tetragonal Pd₆AlCd intermetallic [P4/mmm, No. 123]
functional: DFT (PBEsol)
DOS near EF (about ±0.4 eV): 0.832 states/eV per atom

tetragonal Ca₂ZnSn intermetallic [P4/mmm, No. 123]
functional: r2SCAN meta-GGA
DOS near EF (about ±0.4 eV): 0.379 states/eV per atom